Computed values

## F_O defect in a-In-Zn-O (In/Zn = 1/2), +1 charge state, F as fluoride coordinated to three In atoms at 2.13, 2.19 and 2.64 Å
r2SCAN results
remark: a learned potential made the glass
highest harmonic LVM wavenumber of the defect in a rigid host: 432 cm-1
atoms-in-molecules (AIM) charge on that fluorine atom: -0.81 e

## α-cristobalite SiO2(101) with 4.9 single silanols per nm², band of the bend of CH bonded to two C and Ru (mixed with the C-C stretch of CH bonded to two C and Ru; wag of CH2 bonded to two C; the 2nd highest in wavenumber of 5 such; one mode per cell) at the reacting site after the step O-H* + Ru(EtCp)(dmpd) → O-Ru(EtCp)* + Hdmpd (dmpd = 2,4-dimethylpentadienyl), 1.6 nm² cell
PBEsol results
remark: not checked against measurements; the product may have lower forms
infrared intensity I_⊥ (per cell, field perpendicular to the surface plane): 3.6 km/mol

## acid-hydrolytic rupture of the Si–N linkage of Si(OH)3-NHSiF3 (a molecular model of silicon nitride) by H3O⁺ in aqueous media, explicit solvation by 3 further H2O, 1 mol dm⁻³ etchant, by an associative mechanism
LC-ωPBE-D3(BJ)/SMD//B3LYP-D4 results
remark: this method missed its lab check; probably too high, as the hydronium must stay beside the bond
Gibbs energy change ΔG for forming the prereaction complex from the separated reactants at 25 °C: 34.2 kJ mol⁻¹
Gibbs free energy of the first transition state (Si-O bond formation) relative to the separated reactants at 25 °C: 86.6 kJ mol⁻¹
free energy of the adduct intermediate relative to the isolated reactants at 25 °C: 58.9 kJ mol⁻¹
ΔG(separated reactants → TS2) for Si–N bond cleavage with transfer of hydrogen at 25 °C: 57.4 kJ mol⁻¹
ΔG_PC relative to isolated reactants (T = 25 °C): 19.2 kJ mol⁻¹

## SiO2 on (110) silicon, O atom (bonded to 2 Si at 1.63 to 1.64 Å with an angle of 141°; 1.6 Å from the defect's centre; 0.5 Å into the Si from the interface) at a Si vacancy (charge +1; spin moment 1 μB; 1.0 Å into the Si from the interface) in a stack
HSE06 results
remark: one small model of the interface; atoms move off their sites
O IAO charge (ground state): -0.92 e

## gas-phase dissociative electron attachment e⁻ + Ta(NtBu)F3 → Ta(NtBu)F2 + F⁻
ωB97M-V//ωB97X-D3(BJ) results
remark: not checked against measurements
E_th (thermochemical, 0 K): 3.14 eV

## melt-quenched amorphous InGaZnO4 (quench rate 3 K/ps), O atom (bonded to 1 In, 1 Ga and 1 Zn; 3.80 Å from the defect) at interstitial H (charge -1; as a hydroxyl; nearest metals Zn at 2.2 Å, In at 2.6 Å, Ga at 2.6 Å, In at 2.7 Å and In at 2.8 Å)
r2SCAN results
remark: not checked against measurements; a learned potential made the glass; metals trap two of the electrons, and in HSE06 such forms are almost never as stable as charge +1; includes a lasting rearrangement of the glass; without the cell's charged background, about 0.2 eV higher per unit of positive charge; with the core hole its sign may differ
initial-state O 1s core-level binding energy shift relative to the O average in the defect-free film: -0.07 eV
O 1s binding energy shift without final-state effects, relative to the same atom in the absence of the defect: 0.07 eV

## the gas-phase dissociative electron attachment e⁻ + AlH2(SMe) → AlH2⁻ + SMe
ωB97M-V//ωB97X-D3(BJ) results
remark: not checked against measurements
E_th (thermochemical, 0 K): 2.83 eV

## gaseous Ir(OAc)3, name: tris(acetato)iridium
ωB97M-V//ωB97X-D3(BJ) results
Ir 5d character of the orbital vacated on vertical ionization: 80 %
O 2p character of the orbital vacated on vertical ionization: 15 %
RMS radius of the vertically ionized orbital: 1.3 Å

## loss of Cl⁻ from gaseous NbCl5⁻ to give NbCl4
ωB97M-V//ωB97X-D3(BJ) results
remark: not checked against measurements
energy of dissociation at 0 K: 2.56 eV

## Br atom transfer from adsorbed SiBr3CH3 to the Si-terminated (112) surface of tetragonal WSi2, leaving SiBr2CH3*
r2SCAN+rVV10//rev-vdW-DF2 results
remark: the same calculation in rev-vdW-DF2 missed its lab check
transition-state energy relative to the adsorbed reactant: 0.62 eV
apparent activation energy relative to the gas-phase reactant: 0.08 eV

## gas-phase dissociation SiH3(NHMe) → SiH2(NHMe) + H
B2GP-PLYP-D3(BJ)//ωB97X-D3(BJ) results
remark: not checked against measurements
D_0: 3.73 eV

## thermal ALD of Ru on Ru(0001) from RuF5, then B2H6, doses: 10 Pa for 2 s then 100 Pa for 10 s, with 5 s purges
a mean-field microkinetic model on r2SCAN+rVV10//rev-vdW-DF2 (worse than guessing on published processes) results
remark: this model missed its lab check; self-limited growth
net Ru atom uptake per ALD cycle at 300 °C: 13 atoms/nm²
net Ru atom uptake per ALD cycle at 400 °C: 15 atoms/nm²

## hydroxylated (-111) surface of monoclinic HfO2 with 2.3 terminal and 2.3 bridging OH groups per nm², Hf atom (in C12H15HfO; bonded to O and 10 C, and to O of the surface) of the adsorbed product of the step O-Hf(MeCp)2(OMe)* + H2O → O-Hf(MeCp)2(OH)* + MeOH (earlier: Hf(MeCp)2Me(OMe) binds at O-H and loses Me as CH4), at a coverage of 0.76/nm²
PBEsol ΔSCF on r2SCAN+rVV10 geometries results
remark: its lab check passed, but had no case like this; the product may have lower forms; less sure for a transition metal in a compound
hafnium 4f7/2 core-electron binding energy shift (ΔCEBE) from the same level in the substrate: 0.03 eV

## wz-Al0.75Sc0.25N:Mg,Hf with 4.17% Mg and 4.17% Hf as percentages of all cation sites, fully relaxed Al32Sc12Hf2Mg2N48 supercell, one special quasi-random structure
r2SCAN results
longitudinal bulk acoustic wave velocity along the c axis, open circuit: 8.60 km/s

## dissociative ionization of gaseous CoF(CO)2 by electron impact to give CoF(CO) + CO⁺ + 2 e⁻
PBE0-D3(BJ)//ωB97X-D3(BJ) results
remark: not checked against measurements
E_th (thermochemical, 0 K): 14.90 eV

## H/Si(100)-(2×1) (1 ML, one H per dimer atom), O atom (in O3Ru; bonded to Ru, and to Si of the surface) of reacted RuO4 (split into O2Ru (on Si) and 2 × O (on Si)), at a coverage of 0.85/nm²
r2SCAN+rVV10 results
remark: other products may be lower
internuclear distance of the oxygen-ruthenium bond: 2.06 Å
O–Si bond length to the surface: 1.63 Å
height h above the top non-H atom of the adsorbate-free slab: 1.2 Å